G0W0@ωB97X-D3(BJ)//ωB97X-D3(BJ) gives gaseous Fe(CO)3(thf) (name: tricarbonyl(tetrahydrofuran)iron) (remark: not checked against measurements) a binding energy of occupied level 25 counted down from the HOMO, degenerate levels counted once of 21.1 eV, a binding energy of occupied level 26 counted down from the HOMO, degenerate levels counted once of 24.8 eV, a binding energy of occupied level 27 counted down from the HOMO, degenerate levels counted once of 25.8 eV, a binding energy of occupied level 28 counted down from the HOMO, degenerate levels counted once of 33.2 eV and a binding energy of occupied level 29 counted down from the HOMO, degenerate levels counted once of 33.7 eV.
detailed balance with unit sticking on RPBE//rev-vdW-DF2 gives the CH$_3$ adsorbate on a Mo/Si-terminated (110) slab of tetragonal MoSi$_2$ (remark: the same calculation in rev-vdW-DF2 missed its lab check on binding energies) a log10 of the rate constant for desorption in s⁻¹ at 200 °C of 2.1, a log10 of the rate constant for desorption in s⁻¹ at 300 °C of 4.7 and a log10 of the rate constant for desorption in s⁻¹ at 400 °C of 6.4.
DD-PBE0 on HSE06 geometries gives Sn on Ga's site next to interstitial H in zinc-blende GaAs (F-43m) (charge +1, spin 1/2, about C3v symmetry, nucleus: Ga with 4 As at 2.45 to 2.47 Å, 4.09 Å from the atom with the most spin, mean of 3 alike) (remark: this charge is never the stable one; the isotropic part lacks core polarization) an A$_{iso}$(⁶⁹Ga) of 19.6 MHz and a b(⁶⁹Ga) (axial hf term, A∥ = a + 2b) of 5.73 MHz.
r²SCAN-D4//ωB97X-D3(BJ) gives the post-reaction complex of the ligand exchange HfCl$_4$ + Ga(CH$_3$)$_3$ → Hf(CH$_3$)Cl$_3$ + Ga(CH$_3$)$_2$Cl in the gas phase (singlet) (remark: not checked against measurements) an enthalpy change from the free reactants at 298 K of -48.9 kJ/mol.
DD-r²SCAN gives a vanadium substitutional on gallium in monoclinic gallium oxide (on the Ga site with 6 O neighbours at a mean 2.00 Å, net spin 1 μB at charge +1 and 2 μB at charge 0) (remark: such barriers missed their lab check, and real ones can be far lower) a ΔE$_b$ for electron capture, q = +1 (classical, from potential energy curves along the configuration coordinate) of 0.70 eV and a Marcus barrier for conduction-band electron capture by the +1 charge state of 0.73 eV.
r²SCAN+rVV10 predicts that the reaction Si-Si + CH3OH → Si-OCH3 + H-Si of one molecule with one Si-Si bond in a-SiC:H with 42 at.% H (modeled as Si$_{40}$C$_{44}$H$_{60}$) (at one 2.39 Å bond picked for a low transition state, with the attacked Si bonded to 2 C and 2 Si, and the leaving Si to 1 H, 2 C and 1 Si at angles of 98°, 116° and 116° to the bond, with the molecule beside it, before it reacts) (remark: the glass is a bond-switching model) has a distance between the attacked and leaving Si atoms of 2.39 angstrom, an internuclear distance r between the attacked silicon and the oxygen of the attacking molecule of 5.22 angstrom, a distance between the O of the molecule and the transferred H of 0.97 angstrom and a distance between the leaving Si and the transferred H of 5.99 angstrom.
PBEsol predicts that Mg/Si co-substituted AlN in the layered hexagonal phase, kept flat, with cation-site fractions of 8.33% and 8.33%, respectively (clamped to the wurtzite phase's (0001) plane at +1% biaxial strain, one quasi-random Al40Mg4Si4N48 cell) (remark: not checked against measurements) has a ΔE relative to the wurtzite film of 310.2 meV per formula unit.
harmonic transition-state theory on r²SCAN+rVV10//rev-vdW-DF2 gives the reaction Ru(dmbd)(CO)3* → Ru(CO)3* + dmbd* on Al-terminated RuAl(100) precovered with 14.9 Al per nm² (1.61 nm² cell, dmbd: 2,3-dimethylbutadiene) (remark: the same calculation in rev-vdW-DF2 missed its lab check on clean surfaces' barriers; the barrier may be far too high, as the path may not begin at the reactant's lowest pose; the layer is metastable; only an estimate, as no saddle converged; may be too fast, as any rise to the separated fragments isn't counted; further bonds break past the saddle) a log10 of the reactive sticking coefficient at 300 °C of 0.0.
HISS gives a rhenium substitutional on titanium ($\mathrm{Re_{Ti}}$) in rutile titanium dioxide (net spin 1 μB at charge +2 and 2 μB at charge +1, in a metastable form at charge +1) (remark: depends on the cell's size) a ΔQ (+2/+1) of 1.89 amu^½ Å and a max. atomic displacement, +2/+1 of 0.10 angstrom.
r²SCAN predicts that wurtzite Zn0.67Mg0.33O with Si on 2.08% of the cation sites and compensating vacancies on 2.08% of the cation sites (stress-free, one quasi-random Zn30Mg16SiO48 cell) (remark: the same calculation in HSE06 missed its lab check) has a computed VBM–CBM gap (counting any defect levels) of 1.56 eV.
r²SCAN predicts that an O atom (bonded to 2 In and 2 Zn; 3.21 Å from the defect) at an O vacancy holding one H (charge -1; as H on metal; the missing O was bonded to 1 In and 3 Zn; nearest metals Zn at 2.0 Å, Zn at 2.2 Å, In at 2.2 Å, Zn at 2.4 Å and Zn at 3.2 Å) in amorphous In-Ga-Zn oxide (In:Ga:Zn = 2:1:3) (remark: not checked against measurements; a learned potential made the glass; it may ionize in a larger cell; metals trap two of the electrons, and in HSE06 such forms are almost never as stable as charge +1; without the cell's charged background, about 0.2 eV higher per unit of positive charge; with the core hole its sign may differ) has an initial-state O 1s core-level binding energy shift relative to the O average in the defect-free film of 0.45 eV and an initial-state contribution to the O 1s binding energy shift, referenced to the same atom with no defect present of 0.09 eV.
optB88-vdW//rev-vdW-DF2 predicts that breakdown of SiFN(CH$_3$)$_2$ already adsorbed on Si/Ti-terminated Ti$_5$Si$_3$(0001) into N(CH$_3$)$_2$* and SiF* (remark: the same calculation in rev-vdW-DF2 missed its lab check; the program warned about an electronic state) has an activation barrier relative to the adsorbed reactant of 1.33 eV.
ωB97M-V/SMD//B3LYP-D4 predicts that the aqueous cleavage of the Ga-O bond of Ga(OH)2(H2O)-OZn(OH)(H2O)2 (a cluster model of an oxide of In, Ga, Zn or Sn, such as IGZO or ITO) by H2O2 (keeping its O-O bond) (3 further explicit waters, etchant at 1 mol/L, a path on which the metal first binds the new group) (remark: this method missed its lab check; the change with temperature is unreliable; the metal has fewer neighbors than in many solids, so may react far more easily than its film; the metal may hold too few waters; ωB97M-V's barriers on metals are below measured ones; forms with a further bridge, which can be much lower, were left out) has an overall free-energy barrier ΔG‡ (80 °C, largest climb from the reactants or any earlier minimum) of 36.6 kJ/mol and a base-10 logarithm of the per-bond Eyring rate in s⁻¹ at 80 °C and an etchant concentration of 1 mol L⁻¹ of 7.5.
HSE06 on r²SCAN geometries gives InGaZnO4 (R3m) with Te on 11.1% of the Ga sites (1.4×10²¹ cm⁻³) (crystal with Ga and Zn in separate layers, periodic array of neutral dopants, at the undoped r2SCAN lattice, site symmetry m, no spin-orbit coupling) (remark: not checked against measurements; another form is close in energy, and other methods may prefer it) a mean energy of the majority-spin Te p level in the conduction band (above the valence band edge) of 5.71 eV, a bottom of the majority-spin Te p level in the conduction band (above the valence band edge) of 5.69 eV, a top of the majority-spin Te p level in the conduction band (above the valence band edge) of 5.73 eV, a filling of the majority-spin Te p level in the conduction band of 0.0 % and a share on Te of the majority-spin Te p level in the conduction band of 40 %.
r²SCAN+rVV10 predicts that the band of the Si-H stretch of SiH2 bonded to N and O (the higher in wavenumber of 2 such; one mode per cell) at the reacting site before the step O-SiH2(NHtBu)* + H2O → O-SiH2(OH)* + tBuNH2 (earlier: SiH2(NHtBu)2 binds at O-H and loses NHtBu as tBuNH2) on amorphous InGaZnO4 with 6.9 OH per nm² (1.2 nm² cell) (remark: not checked against measurements; one small patch, and a learned potential made the glass) has an absolute IR intensity A per cell (E-field perpendicular to the surface) of 31 km/mol.
B3LYP-D4/C-PCM gives transition state 2 of the aqueous-phase WO$_2$(OH)-OWO$_2$OH + H$_2$SO$_4$ reaction (W–O scission, cluster model of WO$_3$) (3 further explicit waters, etchant at 1 mol/L, its parts already together, a path on which the metal first binds the new group; at this point: W-O forms) a magnitude of the imaginary wavenumber of 52 1/cm and a ∠(incoming group···central atom–leaving group) of 77 deg.
rev-vdW-DF2 on r²SCAN+rVV10 geometries gives the reaction Zr-O + HBr → Zr-Br + H-O of one molecule with one Zr-O bond in non-crystalline ZrO$_2$ (at one 1.96 Å bond picked for a low transition state, with the attacked Zr bonded to 6 O, and the leaving O to 2 Zr at an angle of 146° to the bond) (remark: not checked against measurements; a learned potential made the glass; other bonds change too; the search is unsure in glasses with a metal) an insertion energy of the intact molecule from the gas phase to a site beside the bond in the empty glass of 1.21 eV.
r²SCAN+rVV10 gives the band of the wag of CH2 bonded to N and Ru (mixed with the rock of CH3 bonded to N; one mode per cell) at the reacting site after the step NMe2* → MeN=CH2* + H* (earlier: NMe2 is adsorbed alone) on bare Ru(0001) (1.0 nm² cell) (remark: not checked against measurements; the product may have lower forms) an absolute IR intensity A per cell (E-field perpendicular to the surface) of 0.1 km/mol.
r²SCAN ΔSCF on r²SCAN+rVV10 geometries predicts that a surface Zn atom (bonded to 3 O, and to F of the adsorbate; level with the adsorbate-free surface's top heavy atom) beside the adsorbed product of the step WF6 → WF5* + F* on bare wurtzite ZnO(10-10) (coverage 0.75 per nm²) (remark: its lab check passed, but had no case like this; the product may have lower forms) has a Zn 2p3/2 core-level shift with respect to the substrate line of 0.26 eV, an initial-state contribution to the Zn 2p3/2 core-level shift relative to the substrate peak of -0.08 eV and a Zn 2p3/2 core-level shift from the substrate line (final-state part only) of 0.34 eV.
CCSD(T)//ωB97X-D3(BJ) predicts that the gas-phase DI channel e⁻ + CuCl(PF$_3$) → 2e⁻ + Cu(PF$_3$)⁺ + Cl (remark: not checked against measurements) has a thermochemical threshold E$_{th}$(0 K) of 11.50 eV.
r²SCAN on r²SCAN+rVV10 geometries predicts that a C atom (bonded to 3 H and N; one of 8 alike) of intact adsorbed Ti(NMe2)4 on pristine Cu(111) (coverage 0.67 per nm²) has a ground-state Bader charge of C of 0.34 e, a C Bader charge (core-hole state, incl. hole charge) of -0.77 e, a change in adsorbate Bader electron population from the ground state to the core-hole state (overestimates electron transfer) of 0.48 and a range of initial-state C 1s core-level shifts among like atoms (max − min) of 0.15 eV.
optB86b-vdW on r²SCAN geometries predicts that Y migration by the vacancy mechanism in Ni2Si (Pnma) (on Ni's site, paired with a vacancy of Ni, axes b < a < c) (remark: the same calculation in r2SCAN missed its lab check; an upper bound) has an extrinsic diffusion activation energy (fixed vacancy concentration) of 1.01 eV.
DD-PBE0 gives interstitial O in amorphous In-Ga oxide (In:Ga = 1:1) (at a site where it rests at charge 0 as a peroxide ion, with O bonded to Ga at 1.90 Å, In at 2.18 Å, In at 2.53 Å, and O bonded to In at 2.13 Å, In at 2.43 Å) (remark: a learned potential made the glass; not checked against measurements, and a related check on crystals missed; a single hole may be bound too weakly; one site in one model; a lower form of another sort isn't counted) a (-1/-2) charge transition level below the CBM of 1.98 eV and a (-1/-2) charge transition level above the VBM of 1.52 eV.
a mean-field microkinetic model on r²SCAN+rVV10//rev-vdW-DF2 (worse than guessing on published processes) gives the three-pulse thermal ALD process for CoSi with Co$_2$(CO)$_8$ first, SiHCl$_3$ second and H$_2$ third on Co- and Si-co-terminated CoSi(100) (doses: 10 Pa for 2 s then 100 Pa for 10 s then 100 Pa for 10 s, with 5 s purges) (remark: this model missed its lab check; growth from the precursor alone may be false; the model has no sink for the precursor's carbon, so any that stays limits growth; the slab's lower magnetic state isn't used; no growth of CoSi; that may be false, as this functional puts deposition too far uphill; not yet steady) a net Si GPC at 100 °C of 0.023 atoms/nm².